We ran r²SCAN shifted to the HSE06 gap on LiSr2(CN2)Br3 (Fd-3m) and found that its direct absorption edge (α = 10 μm⁻¹) is 6.01 eV, its direct contribution to the absorption coefficient at 589 nm is 0.00 per μm and its ideal PCE at 0.5 μm absorber thickness (direct transitions only) is 0.0 %.

When Cd5MnBr12 (C2/m) is calculated with r²SCAN+U+rVV10, the electron effective mass along a is 0.30 m_0, the electron effective mass along b is 0.30 m_0 and the electron effective mass perpendicular to the ab plane is 0.35 m_0.